Computed values

potassium lutetium double phosphate (P21/m), 300 K | r2SCAN | lattice thermal conductivity within one 100 nm grain (a): 0.71 W/(m K) | lattice thermal conductivity within one 100 nm grain (b): 1.4 W/(m K) | lattice thermal conductivity within one 100 nm grain (c): 0.98 W/(m K)
VSnMnCl6 (P-31c) | r²SCAN + SOC | orbital moments (spins along c, Mn): 0.005 μB | orbital moments (spins along [1 −1 0], Mn): 0.005 μB
AuAgBa4O6 (Cmcm), antisite Ag on the Ba sublattice (Ag_Ba), Wyckoff position 8e (0.35, 0, 0), at the chemical potential limit most favorable to the defect | r²SCAN with HSE06 band edges | formation energy with Fermi level in mid gap: 1.11 eV
Ir2Mg5La (Immm), 193Ir Mössbauer spectrum | r2SCAN | quadrupole splitting (Ir): -1.70 mm/s | field gradient Vzz (Ir): -11.0 ×10²¹ V/m² | field gradient's asymmetry (Ir): 0.03
GaPtNi4 (Imma) | r²SCAN + SOC | orbital moments (spins along b, Pt): 0.097 μB | orbital moments (spins along c, Pt): 0.082 μB
PtSrSi2 (R-3m) | r2SCAN | field gradient Vzz (Si): -0.06 ×10²¹ V/m²
SrNi2Ir (R3m) | r2SCAN | quadrupole coupling size (Ir): 342 MHz | highest NQR line (Ir): 171 MHz
In2YLa9 (P4/mmm) | r2SCAN | field gradient Vzz (Y): -1.54 ×10²¹ V/m² | field gradient Vzz (In): 0.96 ×10²¹ V/m² | quadrupole coupling size (In): 18.0 MHz | highest NQR line (In): 2.99 MHz
Cu2SrGeS4 (C2) | r2SCAN | rms displacement at 298 K (Ge, a): 0.092 Å | rms displacement at 298 K (Ge, b): 0.089 Å | rms displacement at 298 K (Ge, c): 0.099 Å | rms displacement at 298 K (S, a): 0.104 Å | rms displacement at 298 K (S, b): 0.101 Å | rms displacement at 298 K (S, c): 0.107 Å
RbLiSO4 (P21/c), holes | r²SCAN + SOC (remark: The holes are so heavy that they may hop rather than move in bands, which the calculation assumes) | highest power factor over relaxation time (600 K): 5.5 ×10¹⁰ W/(m K² s)
Hg3Pd2Mg3 (P-62m) | r2SCAN | field gradient Vzz (Hg): 25.7 ×10²¹ V/m² | field gradient's asymmetry (Hg): 0.33 | quadrupole coupling size (Hg): 240 MHz | highest NQR line (Hg): 122 MHz
Sc11Ir4In9 (Cmmm) | r2SCAN | field gradient Vzz (Ir): 27.1 ×10²¹ V/m² | field gradient's asymmetry (Ir): 0.80 | quadrupole coupling size (Ir): 535 MHz | highest NQR line (Ir): 294 MHz